Simulation summary

formula	functional	interface energy [J/m²]
ScRh/diamond (110) interface	r2SCAN	3.77
Mg/c-BN (001) interface	r2SCAN	2.84
Nb3Ga2 on In2AsP(001)	r2SCAN	0.32
Hf3Rh5/GaN (0001) interface	r2SCAN	1.69
NiBi2/AlN (0001) interface	r2SCAN	2.09
YSi/ZnSe (001) interface	r2SCAN	-1.14
La/AlSb (001) interface	r2SCAN	-2.53
OsO2 on β-Ga2O3(-201)	r2SCAN	1.15
La3Sn7/Ge (111) interface	r2SCAN	0.04
RhSn2 on ZnSe(110)	r2SCAN	1.03
ScAl3/CdTe (001) interface	r2SCAN	0.44
CaSi2 on GaN(000-1)	r2SCAN	0.80
Ru2Si/CdSe (0001) interface	r2SCAN	1.22
IrSi on ZnTe(110)	r2SCAN	1.42
TiB2/β-Ga2O3 (001) interface	r2SCAN	1.78
CaSi on 4H-SiC(0001)	r2SCAN	1.97